crystal; symmetry; case; theory; remark; calculated band gap [eV]
orthorhombic ordered Rh2Ga0.5Al0.5Sn; Pmmm, #47; -; DFT-PBEsol; -; 0.0
Sc3LuO6; P3m1; -; LAK; -; 4.1
trigonal Ca3NbSn2O9; P-3m1, #164; -; HISS; doubtful: a missing or small moment may come from starting with too little spin, or none; 0.0
tetragonal W2Ru3Al; P4/mmm, #123; on the lattice of Ti2Ru3Al; MS2; -; 0.0
cubic NbRuAs; F-43m, #216; -; DFT (r2SCAN); -; 0.6
monoclinic Mg3Zn3GeS8; C2/m, #12; -; B3LYP+SOC; -; 1.4
monoclinic Cu2ZnY2Se5; Cm, #8; -; hybrid DFT (HSE06); -; 2.1
orthorhombic Zr2TiSiO8; Imm2, #44; on the lattice of Zr2TiGeO8; DFT (r2SCAN); -; 2.7